First-principles data

We ran r2SCAN+rVV10 on C12H8N2O4Zn [Fdd2, #43] and found that its shear modulus is 7.9 GPa, its Young's modulus is 20.5 GPa, its Poisson's ratio ν is 0.29, its ρ_calc is 1.87 g cm⁻³, its incompressibility K is 13.8 GPa and its universal anisotropy index A^U is 4.6.
We ran r²SCAN on ZnZr5 [C2/m, #12] and found that its shear modulus is 34.8 GPa, its Young's modulus is 93.1 GPa, its Poisson's ratio ν is 0.34, its ρ_calc is 6.73 g cm⁻³, its incompressibility K is 94.0 GPa and its universal anisotropy index A^U is 1.4.
We ran r²SCAN on InAu3Pd4 [I4/mmm, #139] and found that its shear modulus is 43.1 GPa, its Young's modulus is 119 GPa, its Poisson's ratio ν is 0.38, its ρ_calc is 14.3 g cm⁻³, its incompressibility K is 160 GPa and its universal anisotropy index A^U is 3.3.
In experiments on SO3 (P21/c), the density is 2.42 g/cm³ (asbestos-like form). When SO3 [P2_1/c, #14] is calculated with r2SCAN+rVV10, the shear modulus is 11.4 GPa, the Young's modulus is 27.9 GPa, the Poisson's ratio ν is 0.23, the ρ_calc is 2.62 g cm⁻³, the incompressibility K is 15.6 GPa and the universal anisotropy index A^U is 1.7.
We ran r²SCAN on CuNi2Co2 [P-3m1, #164] and found that its shear modulus is 95.4 GPa, its Young's modulus is 248 GPa, its Poisson's ratio ν is 0.30, its ρ_calc is 9.23 g cm⁻³, its incompressibility K is 207 GPa and its universal anisotropy index A^U is 0.70.
We ran r²SCAN on InSiP3 [Pnma, #62] and found that its shear modulus is 46.9 GPa, its Young's modulus is 117 GPa, its Poisson's ratio ν is 0.24, its ρ_calc is 3.82 g cm⁻³, its incompressibility K is 73.5 GPa and its universal anisotropy index A^U is 0.31.
We ran r2SCAN+U on KNaMnO2 [Cccm] and found that its shear modulus is 28.6 GPa, its Young's modulus is 73.7 GPa, its Poisson's ratio ν is 0.29, its ρ_calc is 3.20 g cm⁻³, its incompressibility K is 54.7 GPa and its universal anisotropy index A^U is 0.42.
We ran r²SCAN on IrZr3N [Cmcm, #63] and found that its shear modulus is 82.5 GPa, its Young's modulus is 215 GPa, its Poisson's ratio ν is 0.30, its ρ_calc is 9.41 g cm⁻³, its incompressibility K is 184 GPa and its universal anisotropy index A^U is 0.43.
When GaTeS3 [P21/c] is calculated with r2SCAN+rVV10, the shear modulus is 14.4 GPa, the Young's modulus is 35.5 GPa, the Poisson's ratio ν is 0.23, the ρ_calc is 3.88 g cm⁻³, the incompressibility K is 22.0 GPa and the universal anisotropy index A^U is 0.77.
We ran r²SCAN on Fe3Ge2 [R-3m] and found that its shear modulus is 66.1 GPa, its Young's modulus is 168 GPa, its Poisson's ratio ν is 0.27, its ρ_calc is 7.53 g cm⁻³, its incompressibility K is 123 GPa and its universal anisotropy index A^U is 1.0.
We ran r2SCAN+rVV10 on NbAg3Te4 [P-43m, #215] and found that its shear modulus is 11.2 GPa, its Young's modulus is 29.0 GPa, its Poisson's ratio ν is 0.29, its ρ_calc is 6.05 g cm⁻³, its incompressibility K is 23.4 GPa and its universal anisotropy index A^U is 0.48.
We ran r²SCAN on Rh6Mn2B [Fm-3m, #225] and found that its shear modulus is 94.1 GPa, its Young's modulus is 246 GPa, its Poisson's ratio ν is 0.31, its ρ_calc is 10.2 g cm⁻³, its incompressibility K is 215 GPa and its universal anisotropy index A^U is 0.06.
When C5H13N3O5 [P2_1, #4] is calculated with r2SCAN+rVV10, the shear modulus is 8.9 GPa, the Young's modulus is 23.3 GPa, the Poisson's ratio ν is 0.31, the ρ_calc is 1.53 g cm⁻³, the incompressibility K is 20.3 GPa and the universal anisotropy index A^U is 0.46.
We ran r²SCAN on Zr5Ti [P-62m] and found that its shear modulus is 41.7 GPa, its Young's modulus is 109 GPa, its Poisson's ratio ν is 0.31, its ρ_calc is 6.21 g cm⁻³, its incompressibility K is 97.1 GPa and its universal anisotropy index A^U is 0.05.
We ran r²SCAN on Cr2BaP2 [I4/mmm, #139] and found that its shear modulus is 37.9 GPa, its Young's modulus is 94.1 GPa, its Poisson's ratio ν is 0.24, its ρ_calc is 4.90 g cm⁻³, its incompressibility K is 61.1 GPa and its universal anisotropy index A^U is 0.29.
When Ag2Mg9Y3 [Immm, #71] is calculated with r²SCAN, the shear modulus is 16.5 GPa, the Young's modulus is 44.4 GPa, the Poisson's ratio ν is 0.35, the ρ_calc is 3.49 g cm⁻³, the incompressibility K is 47.8 GPa and the universal anisotropy index A^U is 2.8.
We ran r²SCAN on NiCoCr2 [Pmmm, #47] and found that its shear modulus is 87.2 GPa, its Young's modulus is 212 GPa, its Poisson's ratio ν is 0.22, its ρ_calc is 7.84 g cm⁻³, its incompressibility K is 119 GPa and its universal anisotropy index A^U is 1.8.
We ran r2SCAN+U on CoLi8O6 [P6_3cm, #185] and found that its shear modulus is 52.0 GPa, its Young's modulus is 128 GPa, its Poisson's ratio ν is 0.23, its ρ_calc is 2.51 g cm⁻³, its incompressibility K is 79.9 GPa and its universal anisotropy index A^U is 0.04.
We ran r²SCAN on Al7ZnLa2 [P4mm, #99] and found that its shear modulus is 38.5 GPa, its Young's modulus is 98.4 GPa, its Poisson's ratio ν is 0.28, its ρ_calc is 4.25 g cm⁻³, its incompressibility K is 74.1 GPa and its universal anisotropy index A^U is 0.44.
When AlGaMo6 [Pm-3, #200] is calculated with r²SCAN, the shear modulus is 129 GPa, the Young's modulus is 327 GPa, the Poisson's ratio ν is 0.27, the ρ_calc is 9.25 g cm⁻³, the incompressibility K is 240 GPa and the universal anisotropy index A^U is 0.16.
When In5PdCa6 [Immm, #71] is calculated with r²SCAN, the shear modulus is 19.6 GPa, the Young's modulus is 50.7 GPa, the Poisson's ratio ν is 0.29, the ρ_calc is 4.71 g cm⁻³, the incompressibility K is 40.8 GPa and the universal anisotropy index A^U is 3.7.
We ran r²SCAN on Zr2La2O5Se2 [I4/mmm, #139] and found that its shear modulus is 50.6 GPa, its Young's modulus is 132 GPa, its Poisson's ratio ν is 0.30, its ρ_calc is 5.60 g cm⁻³, its incompressibility K is 110 GPa and its universal anisotropy index A^U is 0.87.
When Rb4B9S9 [P-1, #2] is calculated with r²SCAN, the shear modulus is 6.5 GPa, the Young's modulus is 17.1 GPa, the Poisson's ratio ν is 0.31, the ρ_calc is 2.43 g cm⁻³, the incompressibility K is 14.3 GPa and the universal anisotropy index A^U is 1.3.
When NaInS2 [R-3m] is calculated with r²SCAN, the shear modulus is 32.9 GPa, the Young's modulus is 81.9 GPa, the Poisson's ratio ν is 0.24, the ρ_calc is 3.99 g cm⁻³, the incompressibility K is 51.7 GPa and the universal anisotropy index A^U is 0.21.